DFT results

ordered ZnSe0.2Te0.8 [No. 119] | PBEsol (remark: without LO-TO splitting) | highest-frequency Γ mode without LO–TO splitting 210 cm^-1
Sn4AgPt3Sr2 [No. 115], Pd_Pt (4-fold site), 1 in every 12 substituted | HISS | average DOS within approximately ±0.4 eV of the Fermi level 0.351 states/eV per atom
InNbZr2 [No. 123] | HSE12s+SOC | calculated energy gap 0.0 eV
Ba4Te3SeS4 [No. 8] | r²SCAN+D3(BJ) (remark: doubtful: the cell and its end members may not have kept one structure) | ΔE_mix vs. Cmcm BaSeS and Cmcm BaTeS 2.114 meV/atom
In5NAs4 [No. 82], neutral As_i, 30-atom supercell, referenced to the pure elements | rev-vdW-DF2 (remark: doubtful: it includes the strain energy of another functional's geometry) | E_form 3.0 eV
MoBr2Cl2 [No. 12] | r²SCAN+rVV10 | density 4.323 g/cc | average nearest-neighbor distance 2.409 Å | lattice constant a 12.15 Å | b-axis lattice constant 6.842 Å | unit-cell parameter c 7.990 Å | angle β between the conventional lattice vectors a and c 130.9 deg
Al7Ag2Y3 [No. 12], Sn_Al (6-fold site), 1 in every 21 substituted | HSE06 | average DOS within approximately ±0.4 eV of the Fermi level 0.267 states/eV per atom
VZrS4 [No. 7], (010) slab, film thickness 18.1 Å | HSE06 | ionization energy 5.7 eV
CsNaPbF6 [P312], neutral H interstitial, 27-atom cell, from the pure elements | r²SCAN+rVV10 | E_form -0.1 eV
SbTe [P-3m1], Ti substituting for Sb (site 3 of 3), 1 in 18 | r²SCAN+D3(BJ) (remark: doubtful) | ΔE_sub 0.8 eV
Mg2GeSe4 [No. 121], (101) slab, film thickness 15.7 Å | PBEsol | surface energy per unit area 0.3 J/m²
Zn7S4Te3 [No. 160], neutral V_S (site 2 of 4), 42-atom simulation cell | HSE06 | calculated widest DOS gap near the Fermi level EF 0.917 eV | calculated E_gap (HOMO-LUMO) 0.917 eV